Relaxed structures from a DFT study of the recoil ejection of NH3 from the surface of initially bare TiN(100), then modified (added H: 8.4 per nm²)

They can include metastable forms, forms that only their symmetry keeps from distorting, and reference structures, such as a clean host or a free molecule. Many lattices were held, and may come from another functional. Learned potentials proposed many of the starting structures, and made any amorphous part.

A slab (6 H, 32 N and 32 Ti atoms), relaxed in r2SCAN with the first 32 atoms held:
70
Lattice="8.4487 0 0 0 8.4487 0 0 0 23.2" pbc="T T F"
N 0 0 2
Ti 2.112 0 2
N 4.224 0 2
Ti 6.337 0 2
Ti 0 2.112 2
N 2.112 2.112 2
Ti 4.224 2.112 2
N 6.337 2.112 2
N 0 4.224 2
Ti 2.112 4.224 2
N 4.224 4.224 2
Ti 6.337 4.224 2
Ti 0 6.337 2
N 2.112 6.337 2
Ti 4.224 6.337 2
N 6.337 6.337 2
Ti 0 0 4.112
N 2.112 0 4.112
Ti 4.224 0 4.112
N 6.337 0 4.112
N 0 2.112 4.112
Ti 2.112 2.112 4.112
N 4.224 2.112 4.112
Ti 6.337 2.112 4.112
Ti 0 4.224 4.112
N 2.112 4.224 4.112
Ti 4.224 4.224 4.112
N 6.337 4.224 4.112
N 0 6.337 4.112
Ti 2.112 6.337 4.112
N 4.224 6.337 4.112
Ti 6.337 6.337 4.112
Ti 4.225 2.102 6.195
Ti 2.149 0.049 6.295
N 4.224 0.005 6.278
Ti 6.3 0.049 6.295
Ti 0 2.108 6.294
N 2.116 2.11 6.277
N 6.333 2.11 6.277
N 0 4.233 6.264
Ti 2.129 4.172 6.284
N 4.224 4.218 6.263
Ti 6.32 4.172 6.285
Ti 0 6.342 6.263
N 2.104 6.338 6.263
Ti 4.224 6.343 6.309
N 6.345 6.338 6.263
N 0 8.442 6.268
H 4.224 2.149 8.289
Ti 0 4.247 8.299
Ti 4.224 4.356 8.296
Ti 2.088 6.331 8.278
Ti 6.36 6.331 8.278
Ti 0 8.428 8.296
N 2.12 0.006 8.417
N 6.329 0.006 8.417
N 2.133 4.218 8.422
N 6.316 4.218 8.423
N 0 6.335 8.434
Ti 4.224 8.289 8.419
N 0 2.116 8.469
Ti 1.976 2.124 8.468
Ti 6.473 2.124 8.469
N 4.224 6.327 8.479
H 2.335 2.139 10.224
H 6.116 2.138 10.224
N 4.221 0.241 10.6
H 3.4 0.845 10.762
H 5.052 0.828 10.773
H 4.208 7.906 11.248
